DFT results

Bi1 K1 O6 Zr2 (C2/m); GGA-PBE; formation enthalpy -2.50 eV/atom
Mg1 O2 Zn1 (Cm), Cm-ordered, unlike-pair fraction 44%; PBE+D3(BJ) (remark: doubtful: it includes the strain energy of another functional's geometry); formation enthalpy -2.07 eV/atom
Cd3 Hg3 S5 Se1 (Cm); GGA-PBEsol; formation enthalpy -0.39 eV/atom
In2AlAs3 (P3m1); MACE-MPA-0 (machine-learned potential); formation enthalpy -0.30 eV/atom